Computed values

Calculations on layered perovskite Sr4Ti3O10 (Ruddlesden-Popper) with 1 La in place of Sr and 1 Al in place of Ti for every 2 formula units (lowest arrangement found, stress-free, space group C2, the ideal Ruddlesden-Popper cell's axes a ≤ b) with PBEsol on r2SCAN+rVV10 geometries (remark: not checked against measurements) yield a mean Born effective charge Z*aa of O of -2.97 e, an average Born effective charge of O along the b axis of -2.92 e and a mean Z*cc(O) of -2.77 e.

Calculations on the gas-phase reaction MgCp2 + HF → MgCpF + CpH with transition-state theory on ωB97M(2)//PBE0-D3(BJ) (remark: not checked against measurements; the reactants first form a complex; the barrier from the reactants' complex may be much higher) yield a log10(k′/s⁻¹), with k′ the pseudo-first-order rate constant at 100 Pa co-reactant and 200 °C of 5.3, a log10(k′/s⁻¹), with k′ the pseudo-first-order rate constant at 100 Pa co-reactant and 300 °C of 5.0 and a log10(k′/s⁻¹), with k′ the pseudo-first-order rate constant at 100 Pa co-reactant and 400 °C of 4.8.

Calculations on bis(acetylacetonato)dicarbonylruthenium adsorbed on a full inhibitor layer of (dimethylamino)trimethylsilane (bound by SiMe3(NMe2) + H* → SiC3H9* + C2H7N; 0.7 per nm²) on SiOCH, modeled as methylated amorphous SiO2 with 2.8 Si-CH3 and 1.4 OH per nm² (1.45 nm² cell) with transition-state theory on optB88-vdW//r2SCAN+rVV10 (remark: not checked against measurements; one patch of a glass that a learned potential made; the slab may have a lower form; with estimated vibrations) yield an Arrhenius activation energy for molecular desorption (250 °C) of 1.19 eV, a 150 °C rate constant for desorption as the intact molecule, as log10(k/s⁻¹) of 4.5, a 250 °C rate constant for desorption as the intact molecule, as log10(k/s⁻¹) of 7.2 and a 350 °C rate constant for desorption as the intact molecule, as log10(k/s⁻¹) of 9.1.

With rev-vdW-DF2, we obtain for scission of surface-bound CHOH into surface-bound CH and OH on Rh(111) (remark: this method missed its lab check) a forward activation barrier from the adsorbed reactant of 0.56 eV.

Calculations on the reaction [C6H6N]* + HfCl4 → Cl* + [C6H6N]HfCl3 at a full inhibitor layer of aniline (bound by aniline + OH* → C6H6N* + H2O; 4.3 per nm²), less one molecule per cell, on amorphous InGaZnO4 film surface with an areal OH density of 6.9/nm² (1.16 nm² cell, gas at 10 Pa) with transition-state theory on optB88-vdW//r2SCAN+rVV10 (remark: not checked against measurements; one patch of a glass that a learned potential made; the separated products may be too high; the slab has a lower form; with estimated vibrations) yield a kB T² d ln k_des/dT for the gaseous product at 250 °C of 1.23 eV and a log10 k in s⁻¹ for the product desorption step at 250 °C of 8.7.

With HSE06, we obtain for the H(i)–Sb(Si) center in diamond cubic elemental silicon (net spin 0 μB at charge +2 and 1 μB at charge +1) (remark: one charge is never the lowest (negative U); the pair isn't bound at some charges; such values missed their lab check) an emission bandwidth at 0 K for electron capture by a center of charge +2 of 0.10 eV and a full width at half maximum of the emission band at 0 K for hole capture at charge +1 of 0.09 eV.

Calculations on an ordered monolayer of the carboxylic acid C3H6O2 (R-COOH → RCOO* + ½ H2, R = ethyl) on Ru(0001) (clean surface) (3.97 molecules per nm², 1 per cell) with r2SCAN+rVV10 on rev-vdW-DF2 geometries (remark: this kind of calculation missed its lab check; such changes were mostly too negative) yield a work function change upon coating of -1.68 eV.

Calculations on a free-standing (100) film of 6 cation layers cut from antipolar orthorhombic (Pbca) HfO2 (indexed on a 10.0 × 5.2 × 5.0 Å cell, with 4 H2O taken up on each face per 26 Å² cell) with one-shot HSE06 on r2SCAN+rVV10 orbitals and geometries (remark: not checked against measurements) yield a formation energy relative to monoclinic P21/c bulk and gas-phase H2O at 0 K of -114.9 meV per cation and an energy of the parent bulk crystal relative to the bulk monoclinic (P21/c) phase of 56.9 meV per cation.

Calculations on the reaction Al-O + H2 → Al-H + H-O of one molecule with one Al-O bond in Al2O3 in non-crystalline form (at one 1.83 Å bond picked for a low transition state and for a low product, with the attacked Al bonded to 5 O, and the leaving O to 3 Al at angles of 118° and 148° to the bond) with r2SCAN+rVV10 (remark: barely checked against measurements; a learned potential made the glass; other bonds change too; probably about 0.2 eV too low, to judge by coupled cluster on molecules; the search is unsure in glasses with a metal; includes a lasting rearrangement of the glass) yield a relative TS energy ΔETS (w.r.t. the gas-phase reactant and guest-free glass) of 0.54 eV.

Calculations on a Zn atom (neighbours O at 1.90, 1.91, 2.05 and 2.11 Å; nearest metal Ga at 2.69 Å; 1.44 Å from the defect) at an O vacancy (charge +1; the missing O was bonded to 2 Ga and 2 Zn; nearest metals Zn at 1.4 Å, Ga at 1.8 Å, Zn at 2.3 Å, Ga at 2.3 Å and Ga at 3.4 Å) in amorphous In-Ga-Zn-O (In:Ga:Zn = 1:3:2) with HSE06 on r2SCAN geometries (remark: a learned potential made the glass; this form is never the stable one in HSE06) yield a s-projected atomic spin population (PAW sphere) of 0.015 electrons, a p-orbital spin population in the atom's PAW sphere of 0.026 electrons and a local d spin magnetization in the PAW sphere of 0.026 electrons.

Calculations on the reaction Mo((CH3)3CN)2* → Mo(CH3C(CH2)(CH3)N)((CH3)3CN)* + H* on Mo(111) with RPBE//rev-vdW-DF2 yield a forward activation barrier from the adsorbed reactant of 0.85 eV.

With B2GP-PLYP-D3(BJ)//ωB97X-D3(BJ), we obtain for dissociative attachment (e + AgS → Ag + S⁻, gas phase) (remark: not checked against measurements) a thermochemical threshold Eth(0 K) of 0.21 eV.

With ωB97M-V//ωB97X-D3(BJ), we obtain for gaseous MoO2F (name: fluorodioxomolybdenum) a Mo 4d character of the orbital vacated on vertical ionization of 56 %, an O 2p character of the orbital vacated on vertical ionization of 19 %, a Mo 5s character of the orbital vacated on vertical ionization of 17 %, a portion of the vertically ionised orbital falling outside the shells occupied in the free atoms of 6 % and an rms radius of the hole orbital for vertical ionization of 1.4 Å.

Calculations on an O atom (neighbours Zn at 2.11 Å (which has 4 O), In at 2.12 Å (5 O), Zn at 2.20 Å (5 O), In at 2.32 Å (5 O); 2.54 Å from the defect) at an O vacancy (charge +2; the missing O was bonded to 3 In; nearest metals In at 2.3 Å, In at 2.6 Å, In at 2.6 Å, Zn at 2.9 Å and In at 2.9 Å) in amorphous In-Ga-Zn oxide (In:Ga:Zn = 5:1:3) with r²SCAN (remark: such values missed their lab check; a learned potential made the glass) yield an electric quadrupole coupling constant C_Q of the O-17 nucleus of -1.75 MHz and a η (EFG) of 0.15.

Calculations on HfO2:Y,Ce (P21/c monoclinic), Y on 12.5% and Ce on 6.25% of cation sites, compensating vacancies on 3.12% of O sites (stress-free, one quasi-random Hf26Y4Ce2O62 cell) with r2SCAN+rVV10 yield a β of 98.7 degrees and a V/N_cation of 35.60 Å3.

With a mean-field microkinetic model on rev-vdW-DF2 (worse than guessing on published processes), we obtain for thermal ALD of CoSi on Co/Si-terminated CoSi(100) from Co(Me-amd)2, then SiH3N(CH3)2 (doses: 10 Pa for 2 s then 100 Pa for 10 s, with 5 s purges, Me-amd: N,N'-dimethylacetamidinate) (remark: this model missed its lab check; growth from the precursor alone may be false; the precursor already loosens a ligand as it lands; the model has no sink for the precursor's carbon, so any that stays limits growth; by-products leave only because the model's crowding weakens their binding; unlimited, CVD-like growth from an endless supply of gas, off the film's composition, with solid C favoured; the amount may depend on the film's assumed reach) a net Co deposition per ALD cycle at 200 °C of 3700 atoms/nm² and a net Si deposition per ALD cycle at 200 °C of 7400 atoms/nm².

Calculations on a silicon dangling bond with two O back-bonds and one Si back-bond near the SiO2/Si(110) interface (1.4 Å into the amorphous SiO2 from interface 1, total charge 0, reaction: Si• + HCl → Si-Cl + H) with LC-ωPBE + transition-state theory with a kT/h prefactor (remark: one path at one site in one model; not checked against measurements) yield a log10 of the ZPE-corrected forward rate constant in s⁻¹ at 125 °C of 3.3, a log10 of the ZPE-corrected forward rate constant in s⁻¹ at 400 °C of 7.5, a log10 of the reverse-reaction rate per second with zero-point vibrational energy correction, 125 °C of -1.1 and a log10 of the reverse-reaction rate per second with zero-point vibrational energy correction, 400 °C of 4.9.

Calculations on the silylation channel of the gas-phase Al(CH3)3 + SiHCl3 reaction leading to Al(SiCl3)(CH3)2 + CH4 with PW6B95-D3(BJ)//ωB97X-D3(BJ) (remark: not checked against measurements) yield a Δ‡H at 298 K (singlet PES, referenced to separated reactants) of 105.3 kJ mol⁻¹.

With PBEsol, we obtain for vacancy-compensated Ga-doped Pca2₁ Hf0.5Zr0.5O2, Ga on 6.25% of cation sites and vacancies on 1.56% of O sites ((111) film at -1% biaxial strain, one quasi-random Hf15Zr15Ga2O63 cell) (remark: not checked against measurements) a lattice constant a of 5.212 Å, a lattice parameter b of 5.012 Å and a c lattice parameter of 5.034 Å.

Calculations on surface decomposition of SiHI3* to SiI3* + H* on the Si termination of NbSi2(10-12) with RPBE//rev-vdW-DF2 (remark: an adsorbate has partly split; the path may rise further; only an estimate, as no saddle converged) yield a forward activation barrier from the adsorbed reactant of 0.23 eV.

Calculations on the dissociation of cyclo[C(CH3)(SiCl3)CHCHCHCH]* into cyclo[C(CH3)(SiCl2)CHCHCHCH]* and Cl* on the Si-terminated PtSi(011) surface (axes b < a < c) with r2SCAN+rVV10//rev-vdW-DF2 (remark: the same calculation in rev-vdW-DF2 missed its lab check) yield a forward activation barrier from the adsorbed reactant of 1.41 eV and an apparent activation barrier, referenced to the gas-phase reactant of -0.80 eV.

With r2SCAN+rVV10, we obtain for rutile TiO2 with 2 Ti replaced by B and 1 oxygen vacancy in a supercell of 16 formula units (lowest arrangement found, stress-free, space group P1, the ideal rutile cell's axes a ≤ b) (remark: not checked against measurements) an a of 4.583 Å, a b of 4.602 Å, a unit cell parameter c of 2.925 Å, a cell volume per formula unit of 30.84 Å3 and a maximum lattice angle deviation from 90° of 0.1 degrees.

With LC-ωPBE-D3(BJ)/SMD//B3LYP-D4, we obtain for Si–O bond cleavage in Si(OSiH3)2(OCH3)-OSiH3 (a cluster model of SiO2) by HF2⁻ in aqueous solution (3 further explicit waters, etchant at 1 mol/L, associative path) (remark: this method missed its lab check) a maximum Gibbs energy rise from the reactants or any minimum to a later transition state at 25 °C of 67.8 kJ mol⁻¹ and a decadic logarithm of the Eyring–Polanyi rate per bond in s⁻¹ at 25 °C with etchant at 1 mol dm⁻³ of 0.9.

Calculations on an O atom (bonded to 4 In; to 5 In without the defect; 2.78 Å from the defect) at an O vacancy (charge +2; the missing O was bonded to 3 In; nearest metals In at 2.3 Å, In at 2.4 Å, In at 2.5 Å, In at 2.8 Å and Ga at 3.7 Å) in indium gallium oxide (amorphous, 3 In per 1 Ga) with r²SCAN (remark: not checked against measurements; a learned potential made the glass; without the cell's charged background, about 0.2 eV higher per unit of positive charge; with the core hole its sign may differ) yield an initial-state oxygen 1s core-electron binding energy minus its mean value in the film without defects of 0.36 eV and a ΔEB(O 1s, initial state) with respect to the same site in the defect-free cell of 0.64 eV.

With transition-state theory on r2SCAN+rVV10, we obtain for tricarbonyl(trimethylenemethane)ruthenium adsorbed on a full inhibitor layer of ethanol (bound by EtOH → C2H5O* + ½ H2; 6.7 per nm²), less one molecule per cell, on clean TiN(100) surface (1.78 nm² cell) (remark: not checked against measurements; with estimated vibrations) an Arrhenius activation energy for molecular desorption (250 °C) of 0.49 eV, a log10 A (s⁻¹), molecular desorption, 250 °C of 17.6, a 150 °C rate constant for desorption as the intact molecule, as log10(k/s⁻¹) of 11.7 and a 250 °C rate constant for desorption as the intact molecule, as log10(k/s⁻¹) of 12.9.

Calculations on RuO4 adsorbed on amorphous Si2N2O surface model with NH2, OH and NH groups at respective areal densities of 1.7, 3.4 and 3.4 nm⁻² (1.18 nm² cell, gas at 10 Pa) with transition-state theory on r2SCAN+rVV10 (remark: not checked against measurements; an electron probably moves on adsorption; one patch of a glass that a learned potential made; the slab has a lower form) yield a log10 θeq of the intact molecule at 250 °C, neglecting reactions of -6.6.

With HSE06, we obtain for B on O's site in hexagonal La2O3 [P-3m1] (on the 1a site with 6 La + 6 O neighbours at a mean 2.94 Å) (remark: r2SCAN misplaces the host's 4f levels; the host's gap may be too narrow) an ε(+/3+) − Ev of 3.55 eV, an Ec − ε(+/3+) of 1.73 eV, an ε(−/+) − Ev of 3.80 eV, an Ec − ε(−/+) of 1.47 eV, an ε(2−/−) − Ev of 4.21 eV and an Ec − ε(2−/−) of 1.06 eV.

With binary-encounter-Bethe (BEB) theory on Hartree-Fock orbitals with an ωB97M-V threshold, we obtain for gaseous PH2(SiH3) (name: (silyl)phosphine) (remark: not checked against measurements) a 10 eV total electron ionisation (EI) cross-section of 0.0235 Å², a 12 eV total electron ionisation (EI) cross-section of 0.437 Å², a 15 eV total electron ionisation (EI) cross-section of 1.64 Å², a 20 eV total electron ionisation (EI) cross-section of 3.96 Å², a 30 eV total electron ionisation (EI) cross-section of 6.92 Å² and a 50 eV total electron ionisation (EI) cross-section of 8.73 Å².

Calculations on the gas-phase dissociative electron attachment e⁻ + Pd(allyl)H → PdH⁻ + allyl with ωB97M-V//ωB97X-D3(BJ) (remark: not checked against measurements) yield a thermochemical threshold Eth(0 K) of 0.99 eV.

With optB88-vdW//r2SCAN+rVV10, we obtain for tricarbonyl(1,3-cyclohexadiene)ruthenium adsorbed on amorphous MoO3 with an OH density of 4.1 nm⁻², as a model of native Mo oxide (1.46 nm² cell) (remark: not checked against measurements; an electron probably moves on adsorption; one patch of a glass that a learned potential made) an adsorption energy of the intact molecule, negative when bound of -1.22 eV.

With PBE0-D4//rev-vdW-DF2, we obtain for the sublimation Al2(C7H10NO)2(Me)4(s) → Al2(C7H10NO)2(Me)4(g) (C7H10NO has SMILES [O-]N=C1CC2CCC1C2) (molecular crystal, space group C2/c, 2 formula units per primitive cell) (remark: the same calculation in rev-vdW-DF2 missed its lab check on differences between like compounds) an energy of sublimation in the static-lattice approximation of 132.5 kJ mol⁻¹, a sublimation enthalpy at 298 K, estimated as the static lattice energy magnitude minus 2RT of 127.6 kJ mol⁻¹ and a ΔE_disp (D4 part of the static sublimation energy) of 143.1 kJ mol⁻¹.

Calculations on NH3 on an AlN(0001) slab with 75% as many F as top Al atoms (coverage 1.00 per nm², intact) with HSE06-D3//r2SCAN+rVV10 (remark: not checked against measurements; the slab has an unscreened polarization field; a bond of the surface opens) yield an electronic adsorption energy ΔE_ads, exothermic negative of -2.85 eV.